Calculated properties

Task: estimate the r2SCAN+rVV10 result for a surface Hf atom (bonded to 5 O and N, and to O of the adsorbate; 1.2 Å below the adsorbate-free surface's top heavy atom) beside reacted acetic acid (split into C2H3O2 (on Hf) and H (on N)) on aminated (001)-oriented monoclinic HfO2 with surface densities of 3.8 nm⁻² for bridging NH2 and 3.8 nm⁻² for bridging OH (0.95 nm⁻² coverage) (remark: the surface is metastable, as it has a lower form; other products may be lower).
Answer: shortest Hf–O bond length 2.00 angstrom, d_max(Hf–O) 2.25 angstrom, Hf–N bond length 2.37 angstrom and Hf(surface)-O(adsorbate) bond distance 2.24 angstrom